Simulation summary

DFT-PBE predicts that LiPb in Fd-3m (constrained to the LiIn lattice) has a mean distance to the nearest neighbour of 2.986 Å and a mean distance from the Pb site to its 8 nearest neighbours of 2.986 Å.
DFT-PBEsol predicts that AuCu3Sn4 in C2/m (sheared by +1.5% between the [010] and [100] axes) has a mean distance to the nearest neighbour of 2.587 Å, a shortest distance from Cu to its first shell of neighbours of 2.492 Å and a longest distance from Cu to its first shell of neighbours of 2.784 Å.
DFT-PBEsol predicts that α-trisilicon tetranitride (+1.6% [0001] uniaxial strain, lateral dimensions fixed) has a mean distance to the nearest neighbour of 1.741 Å, a shortest distance from N to its first shell of neighbours of 1.738 Å and a longest distance from N to its first shell of neighbours of 1.765 Å.
DFT-PBEsol gives Bi2Se in I41/amd (+1.5% [001] uniaxial strain, lateral dimensions fixed) a mean distance to the nearest neighbour of 2.959 Å, a shortest distance from Bi to its first shell of neighbours of 2.959 Å and a longest distance from Bi to its first shell of neighbours of 3.223 Å.
DFT-PBE predicts that Mg2ScGa3O8 in Cm (+1.5% biaxial strain in the (001) plane, other dimensions held) has a mean distance to the nearest neighbour of 1.989 Å, a shortest distance from Ga to its first shell of neighbours of 1.899 Å and a longest distance from Ga to its first shell of neighbours of 2.154 Å.
DFT-PBEsol predicts that C5MoTi2Zr2 in R3m ((0001) biaxial strain, ε∥ = +3%, ε⊥ = 0) has a mean distance to the nearest neighbour of 2.249 Å, a shortest distance from Ti to its first shell of neighbours of 2.230 Å and a longest distance from Ti to its first shell of neighbours of 2.248 Å.
DFT-PBE gives GeSn2Te3 in P-3m1 (+2% [0001] uniaxial strain, lateral dimensions fixed) a mean distance to the nearest neighbour of 3.131 Å, a shortest distance from Te to its first shell of neighbours of 3.057 Å and a longest distance from Te to its first shell of neighbours of 3.212 Å.
DFT-PBEsol gives a two-dimensional (2D) nanosheet of TaS2 (tantalum disulphide) (biaxial in-plane strain ε = +0.75%) a mean distance to the nearest neighbour of 2.466 Å, a height between the outermost atoms of 3.101 Å, a shortest distance from S to its first shell of neighbours of 2.466 Å and a longest distance from S to its first shell of neighbours of 2.466 Å.